DFT results

## GaF3(01-12) with a single GaF3 unit added, reaction GaI* + F* + SiI4(g) → GaI2* + SiFI3(g) at the added Ga atom (originally bonded to 6 F), surface area of 2.01 nm² per cell
RPBE//r2SCAN+rVV10 results
remark: not checked against measurements
reaction energy for uptake of the ligand: -0.73 eV

## fluorinated monoclinic ZrO2(-111), with 18.0 F per nm², reaction Zr* + F* + SiH4(g) → ZrH* + SiH3F(g) at a top Zr atom (originally bonded to 6 F; already out on the surface, 6.4 Å from its lattice site), in a rebuilt form of the surface, 1.33 nm² cell
RPBE//r2SCAN+rVV10 results
remark: not checked against measurements; includes a rearrangement of the surface; the surface has many rebuilt forms, and lower ones may exist; the surface is metastable, as it has a lower form
reaction energy for uptake of the ligand: 2.53 eV